2H-aluminium nitride, complex of Al-site Sc and N-site C (Sc<sub>Al</sub>–C<sub>N</sub>), charge 0, spin 1/2, about C3v symmetry, nucleus: N with 4 Al at 1.88 to 1.90 Å, 2.93 Å from the atom with the most spin, mean of 3 alike by DD-PBE0 on HSE06 geometries → isotropic ¹⁴N hyperfine coupling a 6.12 MHz, axial ¹⁴N hyperfine coupling b (A∥ = a + 2b) 2.48 MHz, quadrupole coupling eQVzz/h of ¹⁴N -0.10 MHz, net spin on the atom (in its Voronoi cell) 0.044 electrons